DFT results

Q: What does r2SCAN meta-GGA give for an O atom (bonded to 3 Ga; 3.14 Å from the defect) at an O vacancy (charge 0; the missing O was bonded to 1 Ga and 2 Zn; nearest metals Ga at 1.5 Å, Zn at 1.6 Å, Zn at 2.5 Å, Ga at 3.2 Å and Ga at 3.5 Å) in amorphous gallium zinc oxide with an atomic Ga:Zn ratio of 5:1 (remark: not checked against measurements; a learned potential made the glass; with the core hole its sign may differ)?
A: The O 1s binding energy shift in the initial-state approximation, relative to the O mean in the pristine film is -0.61 eV and the O 1s binding energy shift without final-state effects, relative to the same atom in the absence of the defect is -0.19 eV.

Task: estimate the r2SCAN meta-GGA result for an O atom (bonded to 2 In and 1 Ga; 3.09 Å from the defect) at an O vacancy (charge 0; the missing O was bonded to 2 In and 2 Zn; nearest metals Zn at 1.6 Å, Zn at 1.7 Å, In at 2.0 Å, In at 2.3 Å and Ga at 3.3 Å) in amorphous In-Ga-Zn oxide (In:Ga:Zn = 5:1:3) (remark: not checked against measurements; a learned potential made the glass; the structure isn't a minimum in HSE06; with the core hole its sign may differ).
Answer: O 1s binding energy shift in the initial-state approximation, relative to the O mean in the pristine film 0.17 eV and O 1s binding energy shift without final-state effects, relative to the same atom in the absence of the defect 0.02 eV

Task: estimate the r2SCAN meta-GGA result for an O atom (bonded to 3 Ga; 3.24 Å from the defect) at an O vacancy (charge +2; the missing O was bonded to 2 In, 1 Ga and 1 Zn; nearest metals In at 2.0 Å, Zn at 2.0 Å, In at 2.4 Å, Ga at 2.6 Å and Ga at 3.6 Å) in amorphous oxide with a metal composition of In:Ga:Zn = 2:3:1 (remark: not checked against measurements; a learned potential made the glass; without the cell's charged background, about 0.2 eV higher per unit of positive charge; with the core hole its sign may differ).
Answer: O 1s binding energy shift in the initial-state approximation, relative to the O mean in the pristine film 0.80 eV and O 1s binding energy shift without final-state effects, relative to the same atom in the absence of the defect 0.06 eV

Q: What does r2SCAN meta-GGA give for an O atom (bonded to 3 In; 3.03 Å from the defect) at two interstitial H from a split H2 (charge 0; as one H on metal and a hydroxyl; the metals nearest to either H are In at 1.8 Å, Zn at 2.3 Å, Zn at 2.4 Å, In at 2.8 Å and In at 2.8 Å) in amorphous indium zinc oxide with an atomic In:Zn ratio of 5:1 (remark: not checked against measurements; a learned potential made the glass; with the core hole its sign may differ)?
A: The O 1s binding energy shift in the initial-state approximation, relative to the O mean in the pristine film is -0.24 eV and the O 1s binding energy shift without final-state effects, relative to the same atom in the absence of the defect is 0.14 eV.

Q: What does r2SCAN meta-GGA give for an O atom (bonded to 2 In and 1 Ga; 2.78 Å from the defect) at an O vacancy holding two H (charge +2; as one H on metal and a hydroxyl; the missing O was bonded to 2 In and 1 Ga; nearest metals Ga at 1.8 Å, In at 2.3 Å, In at 2.9 Å, In at 3.7 Å and Ga at 3.7 Å) in amorphous indium gallium oxide with an atomic In:Ga ratio of 1:1 (remark: not checked against measurements; a learned potential made the glass; without the cell's charged background, about 0.2 eV higher per unit of positive charge; with the core hole its sign may differ)?
A: The O 1s binding energy shift in the initial-state approximation, relative to the O mean in the pristine film is 0.00 eV and the O 1s binding energy shift without final-state effects, relative to the same atom in the absence of the defect is 0.18 eV.

Q: What does r2SCAN meta-GGA give for an O atom (bonded to 2 In and 2 Zn; to 2 In and 1 Zn without the defect; 3.90 Å from the defect) at interstitial H (charge -1; as a hydroxyl; nearest metals In at 2.6 Å, In at 2.7 Å, Ga at 2.7 Å, In at 2.8 Å and In at 3.0 Å) in amorphous In-Ga-Zn oxide (In:Ga:Zn = 2:1:2) (remark: not checked against measurements; a learned potential made the glass; it may ionize in a larger cell; metals trap two of the electrons, and in HSE06 such forms are almost never as stable as charge +1; includes a lasting rearrangement of the glass; without the cell's charged background, about 0.2 eV higher per unit of positive charge; with the core hole its sign may differ)?
A: The O 1s binding energy shift in the initial-state approximation, relative to the O mean in the pristine film is 0.00 eV and the O 1s binding energy shift without final-state effects, relative to the same atom in the absence of the defect is 0.47 eV.

Task: estimate the r2SCAN meta-GGA result for an O atom (bonded to 1 In and 2 Ga; 2.77 Å from the defect) at interstitial H (charge -1; as a hydroxyl; nearest metals Ga at 2.5 Å, In at 2.6 Å, In at 2.7 Å, Ga at 2.8 Å and In at 3.5 Å) in amorphous indium gallium oxide with an atomic In:Ga ratio of 2:1 (remark: not checked against measurements; a learned potential made the glass; it may ionize in a larger cell; metals trap two of the electrons, and in HSE06 such forms are almost never as stable as charge +1; without the cell's charged background, about 0.2 eV higher per unit of positive charge; with the core hole its sign may differ).
Answer: O 1s binding energy shift in the initial-state approximation, relative to the O mean in the pristine film 0.03 eV and O 1s binding energy shift without final-state effects, relative to the same atom in the absence of the defect 0.07 eV

Task: estimate the r2SCAN meta-GGA result for an O atom (bonded to 2 In, 1 Ga and 1 Zn; 2.73 Å from the defect) at an O vacancy holding one H (charge -1; as H on metal; the missing O was bonded to 1 In, 1 Ga and 2 Zn; nearest metals Ga at 1.7 Å, Zn at 1.9 Å, Zn at 1.9 Å, In at 2.6 Å and Ga at 3.2 Å) in amorphous oxide with a metal composition of In:Ga:Zn = 4:2:3 (remark: not checked against measurements; a learned potential made the glass; metals trap two of the electrons, and in HSE06 such forms are almost never as stable as charge +1; without the cell's charged background, about 0.2 eV higher per unit of positive charge; with the core hole its sign may differ).
Answer: O 1s binding energy shift in the initial-state approximation, relative to the O mean in the pristine film 0.24 eV and O 1s binding energy shift without final-state effects, relative to the same atom in the absence of the defect -0.23 eV

Q: What does r2SCAN meta-GGA give for an O atom (bonded to 2 Ga and 2 Zn; 2.81 Å from the defect) at interstitial H (charge +1; as a hydroxyl; nearest metals Zn at 2.2 Å, Zn at 2.6 Å, Ga at 2.7 Å, Ga at 2.8 Å and In at 2.9 Å) in amorphous oxide with a metal composition of In:Ga:Zn = 1:2:1 (remark: not checked against measurements; a learned potential made the glass; without the cell's charged background, about 0.2 eV higher per unit of positive charge; with the core hole its sign may differ)?
A: The O 1s binding energy shift in the initial-state approximation, relative to the O mean in the pristine film is -0.02 eV and the O 1s binding energy shift without final-state effects, relative to the same atom in the absence of the defect is 0.32 eV.

Task: estimate the r2SCAN meta-GGA result for an O atom (bonded to 3 Ga; 2.64 Å from the defect) at interstitial H (charge -1; as H on metal; nearest metals Ga at 1.8 Å, In at 1.9 Å, Ga at 2.2 Å, Ga at 3.2 Å and Ga at 3.3 Å) in amorphous oxide with a metal composition of In:Ga:Zn = 1:4:1 (remark: not checked against measurements; a learned potential made the glass; usually not the lowest form at this charge; includes a lasting rearrangement of the glass; without the cell's charged background, about 0.2 eV higher per unit of positive charge; with the core hole its sign may differ).
Answer: O 1s binding energy shift in the initial-state approximation, relative to the O mean in the pristine film 0.04 eV and O 1s binding energy shift without final-state effects, relative to the same atom in the absence of the defect -0.03 eV

Q: What does r2SCAN meta-GGA give for an O atom (bonded to 3 Ga; 2.25 Å from the defect) at an O vacancy (charge +2; the missing O was bonded to 3 Ga; nearest metals Ga at 1.9 Å, Ga at 2.2 Å, Ga at 2.9 Å, Ga at 3.0 Å and Ga at 3.2 Å) in amorphous Ga2O3 (remark: not checked against measurements; a learned potential made the glass; includes a lasting rearrangement of the glass; without the cell's charged background, about 0.2 eV higher per unit of positive charge; with the core hole its sign may differ)?
A: The O 1s binding energy shift in the initial-state approximation, relative to the O mean in the pristine film is 0.81 eV and the O 1s binding energy shift without final-state effects, relative to the same atom in the absence of the defect is 0.57 eV.

Q: What does r2SCAN meta-GGA give for an O atom (bonded to 1 Ga and 3 Zn; 3.55 Å from the defect) at interstitial H (charge +1; as a hydroxyl; nearest metals Zn at 2.4 Å, Ga at 2.7 Å, Zn at 2.8 Å, Ga at 2.8 Å and Zn at 2.9 Å) in low-density amorphous InGaZnO4 (5.53 g/cm³) (remark: not checked against measurements; a learned potential made the glass; without the cell's charged background, about 0.2 eV higher per unit of positive charge; with the core hole its sign may differ)?
A: The O 1s binding energy shift in the initial-state approximation, relative to the O mean in the pristine film is 0.38 eV and the O 1s binding energy shift without final-state effects, relative to the same atom in the absence of the defect is 0.43 eV.

Task: estimate the r2SCAN meta-GGA result for an O atom (neighbours Zn at 2.02 Å (which has 4 O), Zn at 2.03 Å (4 O), In at 2.20 Å (5 O), In at 2.24 Å (6 O)) in amorphous indium zinc oxide with an atomic In:Zn ratio of 1:3 (defect-free, quenched sample 6) (remark: not checked against measurements; a learned potential made the glass).
Answer: O 1s binding energy shift in the initial-state approximation, relative to the O mean in the pristine film -0.04 eV

Task: estimate the r2SCAN meta-GGA result for an O atom (neighbours Zn at 1.92 Å (which has 4 O), Ga at 1.94 Å (5 O), Zn at 1.96 Å (4 O), Zn at 2.09 Å (4 O)) in amorphous In-Ga-Zn oxide (In:Ga:Zn = 1:3:6) (defect-free, quenched sample 7) (remark: not checked against measurements; a learned potential made the glass).
Answer: O 1s binding energy shift in the initial-state approximation, relative to the O mean in the pristine film -0.50 eV

Q: What does r2SCAN meta-GGA give for an O atom (bonded to 4 Zn; 3.43 Å from the defect) at an O vacancy with one H 2.8 Å away (charge -1; as H on metal; the missing O was bonded to 2 Ga and 1 Zn; the metals nearest to the vacant site are Ga at 1.5 Å, Zn at 1.9 Å, Ga at 2.1 Å, Zn at 3.3 Å and Ga at 3.4 Å) in amorphous gallium zinc oxide with an atomic Ga:Zn ratio of 1:1 (remark: not checked against measurements; a learned potential made the glass; metals trap two of the electrons; without the cell's charged background, about 0.2 eV higher per unit of positive charge; with the core hole its sign may differ)?
A: The O 1s binding energy shift in the initial-state approximation, relative to the O mean in the pristine film is -0.06 eV and the O 1s binding energy shift without final-state effects, relative to the same atom in the absence of the defect is -0.02 eV.

Q: What does r2SCAN meta-GGA give for an O atom (bonded to 2 In and 2 Zn; 3.83 Å from the defect) at an O vacancy with one H 2.4 Å away (charge -1; as H on metal; the missing O was bonded to 2 In and 2 Zn; the metals nearest to the vacant site are In at 1.8 Å, Zn at 2.2 Å, In at 2.4 Å, Zn at 2.4 Å and Zn at 3.5 Å) in amorphous indium zinc oxide with an atomic In:Zn ratio of 1:2 (remark: not checked against measurements; a learned potential made the glass; it may ionize in a larger cell; metals trap two of the electrons, and in HSE06 such forms are almost never as stable as charge +1; without the cell's charged background, about 0.2 eV higher per unit of positive charge; with the core hole its sign may differ)?
A: The O 1s binding energy shift in the initial-state approximation, relative to the O mean in the pristine film is 0.10 eV and the O 1s binding energy shift without final-state effects, relative to the same atom in the absence of the defect is -0.04 eV.

Q: What does r2SCAN meta-GGA give for an O atom (bonded to 3 In and 1 Zn; 2.60 Å from the defect) at interstitial H (charge +1; as a hydroxyl; nearest metals In at 2.7 Å, In at 2.7 Å, In at 2.9 Å, Zn at 3.1 Å and In at 3.1 Å) in amorphous oxide with a metal composition of In:Ga:Zn = 10:1:1 (remark: not checked against measurements; a learned potential made the glass; without the cell's charged background, about 0.2 eV higher per unit of positive charge; with the core hole its sign may differ)?
A: The O 1s binding energy shift in the initial-state approximation, relative to the O mean in the pristine film is -0.12 eV and the O 1s binding energy shift without final-state effects, relative to the same atom in the absence of the defect is 0.04 eV.

Task: estimate the r2SCAN meta-GGA result for an O atom (bonded to 4 In; 3.27 Å from the defect) at an O vacancy (charge 0; the missing O was bonded to 4 In; nearest metals In at 1.9 Å, In at 2.1 Å, In at 2.3 Å, In at 2.8 Å and In at 3.9 Å) in amorphous In2O3 (remark: not checked against measurements; a learned potential made the glass; the structure isn't a minimum in HSE06; it may ionize in a larger cell; with the core hole its sign may differ).
Answer: O 1s binding energy shift in the initial-state approximation, relative to the O mean in the pristine film -0.38 eV and O 1s binding energy shift without final-state effects, relative to the same atom in the absence of the defect -0.13 eV

Q: What does r2SCAN meta-GGA give for an O atom (bonded to 1 In and 2 Zn; 2.63 Å from the defect) at an O vacancy (charge +2; the missing O was bonded to 1 Ga and 3 Zn; nearest metals Zn at 2.1 Å, Zn at 2.3 Å, Ga at 2.9 Å, Zn at 2.9 Å and Zn at 3.4 Å) in amorphous In-Ga-Zn oxide (In:Ga:Zn = 1:1:2) (remark: not checked against measurements; a learned potential made the glass; without the cell's charged background, about 0.2 eV higher per unit of positive charge; with the core hole its sign may differ)?
A: The O 1s binding energy shift in the initial-state approximation, relative to the O mean in the pristine film is -0.82 eV and the O 1s binding energy shift without final-state effects, relative to the same atom in the absence of the defect is 0.09 eV.

Task: estimate the r2SCAN meta-GGA result for an O atom (bonded to 2 In and 1 Ga; 2.71 Å from the defect) at an O vacancy holding one H (charge -1; as H on metal; the missing O was bonded to 3 In and 1 Zn; nearest metals In at 2.0 Å, Zn at 2.2 Å, In at 2.3 Å, In at 2.3 Å and Ga at 3.0 Å) in amorphous oxide with a metal composition of In:Ga:Zn = 3:1:1 (remark: not checked against measurements; a learned potential made the glass; it may ionize in a larger cell; metals trap two of the electrons, and in HSE06 such forms are almost never as stable as charge +1; includes a lasting rearrangement of the glass; without the cell's charged background, about 0.2 eV higher per unit of positive charge; with the core hole its sign may differ).
Answer: O 1s binding energy shift in the initial-state approximation, relative to the O mean in the pristine film -0.06 eV and O 1s binding energy shift without final-state effects, relative to the same atom in the absence of the defect -0.03 eV

Q: What does r2SCAN meta-GGA give for an O atom (bonded to 1 In, 1 Ga and 2 Zn; 2.99 Å from the defect) at an O vacancy (charge 0; the missing O was bonded to 1 In and 2 Zn; nearest metals Zn at 1.7 Å, Zn at 1.8 Å, In at 1.8 Å, In at 3.2 Å and Ga at 3.5 Å) in amorphous oxide with a metal composition of In:Ga:Zn = 3:1:2 (remark: not checked against measurements; a learned potential made the glass; with the core hole its sign may differ)?
A: The O 1s binding energy shift in the initial-state approximation, relative to the O mean in the pristine film is 0.53 eV and the O 1s binding energy shift without final-state effects, relative to the same atom in the absence of the defect is 0.14 eV.

Q: What does r2SCAN meta-GGA give for an O atom (bonded to 3 Ga; 3.46 Å from the defect) at an O vacancy (charge +2; the missing O was bonded to 3 Ga; nearest metals Ga at 2.1 Å, Ga at 2.5 Å, Ga at 2.8 Å, Ga at 3.1 Å and Ga at 3.2 Å) in amorphous In-Ga oxide (In:Ga = 1:5) (remark: not checked against measurements; a learned potential made the glass; without the cell's charged background, about 0.2 eV higher per unit of positive charge; with the core hole its sign may differ)?
A: The O 1s binding energy shift in the initial-state approximation, relative to the O mean in the pristine film is -0.45 eV and the O 1s binding energy shift without final-state effects, relative to the same atom in the absence of the defect is -0.14 eV.

Task: estimate the r2SCAN meta-GGA result for an O atom (bonded to 4 In; 2.63 Å from the defect) at an O vacancy (charge 0; the missing O was bonded to 4 In; nearest metals In at 1.7 Å, In at 2.1 Å, In at 2.1 Å, In at 2.3 Å and Ga at 3.3 Å) in amorphous oxide with a metal composition of In:Ga:Zn = 3:2:1 (remark: not checked against measurements; a learned potential made the glass; with the core hole its sign may differ).
Answer: O 1s binding energy shift in the initial-state approximation, relative to the O mean in the pristine film 0.02 eV and O 1s binding energy shift without final-state effects, relative to the same atom in the absence of the defect 0.45 eV

Task: estimate the r2SCAN meta-GGA result for an O atom (bonded to 3 Ga; 1.72 Å from the defect) at interstitial H (charge +1; as a hydroxyl; nearest metals Ga at 2.4 Å, Ga at 2.5 Å, Zn at 2.5 Å, Ga at 2.6 Å and Ga at 3.4 Å) in amorphous gallium zinc oxide with an atomic Ga:Zn ratio of 2:1 (remark: not checked against measurements; a learned potential made the glass; includes a lasting rearrangement of the glass; without the cell's charged background, about 0.2 eV higher per unit of positive charge; with the core hole its sign may differ).
Answer: O 1s binding energy shift in the initial-state approximation, relative to the O mean in the pristine film -0.19 eV and O 1s binding energy shift without final-state effects, relative to the same atom in the absence of the defect 0.19 eV

Task: estimate the r2SCAN meta-GGA result for an O atom (bonded to 1 In and 2 Ga; to 1 In and 3 Ga without the defect; 3.20 Å from the defect) at an O vacancy (charge +2; the missing O was bonded to 2 In and 1 Ga; nearest metals In at 2.1 Å, Ga at 2.2 Å, In at 2.5 Å, In at 2.9 Å and In at 3.1 Å) in amorphous indium gallium oxide with an atomic In:Ga ratio of 1:2 (remark: not checked against measurements; a learned potential made the glass; includes a lasting rearrangement of the glass; without the cell's charged background, about 0.2 eV higher per unit of positive charge; with the core hole its sign may differ).
Answer: O 1s binding energy shift in the initial-state approximation, relative to the O mean in the pristine film -0.03 eV and O 1s binding energy shift without final-state effects, relative to the same atom in the absence of the defect -0.14 eV

Q: What does r2SCAN meta-GGA give for an O atom (bonded to 2 Ga and 2 Zn; to 1 Ga and 2 Zn without the defect; 2.94 Å from the defect) at interstitial H (charge -1; as a hydroxyl; nearest metals Ga at 2.4 Å, Ga at 2.5 Å, Zn at 2.8 Å, Ga at 2.8 Å and Zn at 3.3 Å) in amorphous gallium zinc oxide with an atomic Ga:Zn ratio of 1:2 (remark: not checked against measurements; a learned potential made the glass; it may ionize in a larger cell; metals trap two of the electrons, and in HSE06 such forms are almost never as stable as charge +1; includes a lasting rearrangement of the glass; without the cell's charged background, about 0.2 eV higher per unit of positive charge; with the core hole its sign may differ)?
A: The O 1s binding energy shift in the initial-state approximation, relative to the O mean in the pristine film is 0.11 eV and the O 1s binding energy shift without final-state effects, relative to the same atom in the absence of the defect is 0.63 eV.

Task: estimate the r2SCAN meta-GGA result for an O atom (bonded to 3 In, 1 Ga and 1 Zn; to 3 In and 1 Ga without the defect; 2.65 Å from the defect) at an O vacancy holding two H (charge 0; as two H on metals; the missing O was bonded to 3 In and 1 Zn; nearest metals In at 2.2 Å, Zn at 2.2 Å, In at 2.3 Å, In at 2.5 Å and Ga at 3.2 Å) in amorphous In-Ga-Zn oxide (In:Ga:Zn = 4:1:1) (remark: not checked against measurements; a learned potential made the glass; with the core hole its sign may differ).
Answer: O 1s binding energy shift in the initial-state approximation, relative to the O mean in the pristine film -0.26 eV and O 1s binding energy shift without final-state effects, relative to the same atom in the absence of the defect 0.08 eV

Q: What does r2SCAN meta-GGA give for an O atom (bonded to 3 In and 1 Zn; 3.62 Å from the defect) at an O vacancy holding one H (charge +1; as H on metal; the missing O was bonded to 1 In and 2 Zn; nearest metals Zn at 1.9 Å, In at 1.9 Å, Zn at 2.4 Å, In at 3.4 Å and In at 3.5 Å) in amorphous In-Zn oxide (In:Zn = 2:1) (remark: not checked against measurements; a learned potential made the glass; without the cell's charged background, about 0.2 eV higher per unit of positive charge; with the core hole its sign may differ)?
A: The O 1s binding energy shift in the initial-state approximation, relative to the O mean in the pristine film is 0.37 eV and the O 1s binding energy shift without final-state effects, relative to the same atom in the absence of the defect is -0.02 eV.

Q: What does r2SCAN meta-GGA give for an O atom (neighbours Ga at 1.81 Å (which has 4 O), Zn at 1.87 Å (4 O), Zn at 1.91 Å (4 O); 3.98 Å from the defect) at an O vacancy holding one H (charge +1; as H on metal; the missing O was bonded to 4 Zn; nearest metals Zn at 1.6 Å, Zn at 2.0 Å, Zn at 2.1 Å, Zn at 2.9 Å and Zn at 3.5 Å) in amorphous gallium zinc oxide with an atomic Ga:Zn ratio of 1:5 (remark: not checked against measurements; a learned potential made the glass; without the cell's charged background, about 0.2 eV higher per unit of positive charge; with the core hole its sign may differ)?
A: The O 1s binding energy shift in the initial-state approximation, relative to the O mean in the pristine film is -0.34 eV and the O 1s binding energy shift without final-state effects, relative to the same atom in the absence of the defect is -0.41 eV.